| Crystal | Case | Functional | Remark | Smallest-magnitude principal component of A(²⁷Al) [MHz] | Intermediate-magnitude principal value of the ²⁷Al hyperfine tensor [MHz] | Largest-magnitude principal value of the ²⁷Al hyperfine tensor [MHz] |
|---|---|---|---|---|---|---|
| AlN | substitutional Ca impurity at the Al site paired with a substitutional Mg impurity at the Al site, charge +1, spin 3/2, about Cs symmetry, nucleus: Al with 4 N at 1.86 to 1.89 Å, 1.86 Å from the atom with the most spin, mean of 2 alike | DFT-HSE06 | a state with opposed spins is lower; the ground state is unsure; the isotropic part lacks core polarization | -8.38 | -9.08 | -9.37 |